Simulation summary

We ran DFT-r2SCAN on grain boundary diffusion of N along the Σ7 (321)[1̄11] symmetric tilt boundary in fcc Ir (remark: this method missed its lab check) and found that its energy of substitutional N relative to the lowest-energy N configuration there is 0.55 eV and its energy penalty for interstitial occupancy by N relative to its most stable state there is 0.00 eV.